Calculated properties

compound  space group  functional  result
RuHg2KCl8  P-1, no. 2  r²SCAN+rVV10  electron occupation of the 3p subshell per potassium atom 6.0; occupied K 3p band center relative to the valence band maximum -12.66 eV; electron occupation of the 5d subshell per mercury atom 10; occupied Hg 5d band center relative to the valence band maximum -6.03 eV; electron occupation of the 4d subshell per ruthenium atom 6.5; occupied Ru 4d band center relative to the valence band maximum -2.29 eV
Pd2GaTe3  P-3m1  r²SCAN+rVV10  electron occupation of the 4d subshell per palladium atom 9.2; Pd 4d-band center vs. E_F (occupied states) -3.85 eV; electron occupation of the 4s subshell per gallium atom 1.7; Ga 4s-band center vs. E_F (occupied states) -5.42 eV; electron occupation of the 4p subshell per gallium atom 1.6; electron occupation of the 5s subshell per tellurium atom 1.8
Al11Re4  P-1, no. 2  r²SCAN  electron occupation of the 5d subshell per rhenium atom 6.5; Re 5d-band center vs. E_F (occupied states) -2.52 eV; electron occupation of the 3p subshell per aluminum atom 2.1; Al 3p-band center vs. E_F (occupied states) -4.19 eV
CuSnN2H12O6  P-1, no. 2  r²SCAN+U+rVV10  electron occupation of the 2p subshell per nitrogen atom 4.3; occupied N 2p band center relative to the valence band maximum -5.41 eV; electron occupation of the 1s subshell per hydrogen atom 0.4; occupied H 1s band center relative to the valence band maximum -6.35 eV; electron occupation of the 3d subshell per copper atom 9.2; occupied Cu 3d band center relative to the valence band maximum -3.10 eV
ZnPd6Mg  P4/mmm, no. 123  r²SCAN  electron occupation of the 4d subshell per palladium atom 9.4; Pd 4d-band center vs. E_F (occupied states) -2.60 eV; electron occupation of the 3d subshell per zinc atom 10; Zn 3d-band center vs. E_F (occupied states) -6.96 eV
TiPd4Al  C2/m  r²SCAN  electron occupation of the 3d subshell per titanium atom 2.7; Ti 3d-band center vs. E_F (occupied states) -2.68 eV; electron occupation of the 4d subshell per palladium atom 9.3; Pd 4d-band center vs. E_F (occupied states) -3.39 eV; electron occupation of the 3p subshell per aluminum atom 2.2; Al 3p-band center vs. E_F (occupied states) -3.82 eV
PuRb2CsF6  P21/c, no. 14  r²SCAN+U  electron occupation of the 5p subshell per cesium atom 5.9; occupied Cs 5p band center relative to the valence band maximum -8.92 eV; electron occupation of the 4p subshell per rubidium atom 6.0; occupied Rb 4p band center relative to the valence band maximum -11.36 eV; electron occupation of the 6d subshell per plutonium atom 1.0; occupied Pu 6d band center relative to the valence band maximum -5.55 eV
Sc6Sb5As  C2/m, no. 12  r²SCAN  electron occupation of the 4s subshell per arsenic atom 1.6; As 4s-band center vs. E_F (occupied states) -10.93 eV; electron occupation of the 4p subshell per arsenic atom 4.1; As 4p-band center vs. E_F (occupied states) -2.81 eV
InAuTe  P3m1, no. 156  r²SCAN+rVV10  electron occupation of the 5d subshell per gold atom 9.6; Au 5d-band center vs. E_F (occupied states) -4.48 eV; electron occupation of the 5s subshell per indium atom 1.4; In 5s-band center vs. E_F (occupied states) -5.11 eV; electron occupation of the 5p subshell per indium atom 1.8; electron occupation of the 5s subshell per tellurium atom 1.8
Rh2Sc3Ge4  C2/m, no. 12  r²SCAN  electron occupation of the 3d subshell per scandium atom 1.9; Sc 3d-band center vs. E_F (occupied states) -2.21 eV; electron occupation of the 4d subshell per rhodium atom 8.4; Rh 4d-band center vs. E_F (occupied states) -3.17 eV; electron occupation of the 4s subshell per germanium atom 1.4; Ge 4s-band center vs. E_F (occupied states) -9.29 eV
MgCuAs2O7  P21/c, no. 14  r²SCAN+U  electron occupation of the 3d subshell per copper atom 9.2; occupied Cu 3d band center relative to the valence band maximum -2.90 eV; electron occupation of the 4s subshell per arsenic atom 0.5; occupied As 4s band center relative to the valence band maximum -8.86 eV; electron occupation of the 4p subshell per arsenic atom 1.2; occupied As 4p band center relative to the valence band maximum -4.91 eV
SnTaS2  P-6m2  r²SCAN  electron occupation of the 5s subshell per tin atom 1.7; Sn 5s-band center vs. E_F (occupied states) -6.60 eV; electron occupation of the 5p subshell per tin atom 2.1; Sn 5p-band center vs. E_F (occupied states) -3.66 eV; electron occupation of the 5d subshell per tantalum atom 4.0; electron occupation of the 3p subshell per sulfur atom 4.5
BiPd4BaAs2  P4/mmm, no. 123  r²SCAN  electron occupation of the 5p subshell per barium atom 6.0; Ba 5p-band center vs. E_F (occupied states) -13.95 eV; electron occupation of the 4d subshell per palladium atom 9.3; Pd 4d-band center vs. E_F (occupied states) -3.19 eV; electron occupation of the 6s subshell per bismuth atom 1.8; Bi 6s-band center vs. E_F (occupied states) -11.25 eV
Pd5GaP  P4/mmm  r²SCAN  electron occupation of the 4d subshell per palladium atom 9.2; Pd 4d-band center vs. E_F (occupied states) -3.33 eV; electron occupation of the 4s subshell per gallium atom 1.2; Ga 4s-band center vs. E_F (occupied states) -6.72 eV; electron occupation of the 4p subshell per gallium atom 2.0; Ga 4p-band center vs. E_F (occupied states) -4.02 eV
HfBa2P2N6  R-3m, no. 166  r²SCAN  electron occupation of the 5p subshell per barium atom 5.9; occupied Ba 5p band center relative to the valence band maximum -12.35 eV; electron occupation of the 5d subshell per hafnium atom 2.0; occupied Hf 5d band center relative to the valence band maximum -4.31 eV; electron occupation of the 3p subshell per phosphorus atom 1.5; occupied P 3p band center relative to the valence band maximum -5.21 eV
BiTi6N  R-3m, no. 166  r²SCAN  electron occupation of the 3d subshell per titanium atom 2.9; Ti 3d-band center vs. E_F (occupied states) -1.52 eV; electron occupation of the 6s subshell per bismuth atom 1.6; Bi 6s-band center vs. E_F (occupied states) -12.33 eV; electron occupation of the 6p subshell per bismuth atom 3.8; Bi 6p-band center vs. E_F (occupied states) -4.10 eV
AgCeKSe3  P21/m, no. 11  r²SCAN+rVV10  electron occupation of the 3p subshell per potassium atom 6.0; occupied K 3p band center relative to the valence band maximum -13.68 eV; electron occupation of the 4d subshell per silver atom 9.8; occupied Ag 4d band center relative to the valence band maximum -3.91 eV; electron occupation of the 5d subshell per cerium atom 2.2; electron occupation of the 4f subshell per cerium atom 1.0
Sn3Pt4Sr2Sb  P-4m2, no. 115  r²SCAN  electron occupation of the 5s subshell per antimony atom 1.7; Sb 5s-band center vs. E_F (occupied states) -10.02 eV; electron occupation of the 5p subshell per antimony atom 3.5; Sb 5p-band center vs. E_F (occupied states) -3.90 eV
AlPt2Mg3Y3  P-62m, no. 189  r²SCAN  electron occupation of the 4d subshell per yttrium atom 2.2; Y 4d-band center vs. E_F (occupied states) -2.15 eV; electron occupation of the 5d subshell per platinum atom 9.1; Pt 5d-band center vs. E_F (occupied states) -3.37 eV; electron occupation of the 3p subshell per aluminum atom 3.3; Al 3p-band center vs. E_F (occupied states) -2.10 eV
TlSrAcBr6  P-31c  r²SCAN+rVV10  electron occupation of the 4p subshell per bromine atom 5.5; occupied Br 4p band center relative to the valence band maximum -1.57 eV
USr2Cs2Se6  C2/m, no. 12  r²SCAN+rVV10  electron occupation of the 5p subshell per cesium atom 6.0; occupied Cs 5p band center relative to the valence band maximum -7.93 eV; electron occupation of the 6d subshell per uranium atom 2.9; electron occupation of the 5f subshell per uranium atom 2.8; occupied U 5f band center relative to the valence band maximum -0.85 eV; electron occupation of the 4p subshell per selenium atom 4.8
Ni2WSe4  I-42m  r²SCAN+rVV10  electron occupation of the 3d subshell per nickel atom 8.7; Ni 3d-band center vs. E_F (occupied states) -2.04 eV; electron occupation of the 5d subshell per tungsten atom 5.0; W 5d-band center vs. E_F (occupied states) -3.54 eV; electron occupation of the 4p subshell per selenium atom 4.4; Se 4p-band center vs. E_F (occupied states) -3.75 eV
Hf2Au2In  P42/mnm  r²SCAN  electron occupation of the 5p subshell per indium atom 2.5; In 5p-band center vs. E_F (occupied states) -3.44 eV
Ni3Y6La  Cmc21, no. 36  r²SCAN  electron occupation of the 5d subshell per lanthanum atom 2.6; La 5d-band center vs. E_F (occupied states) -1.61 eV; electron occupation of the 4f subshell per lanthanum atom 0.2; La 4f-band center vs. E_F (occupied states) -1.45 eV; electron occupation of the 4d subshell per yttrium atom 2.1; Y 4d-band center vs. E_F (occupied states) -1.52 eV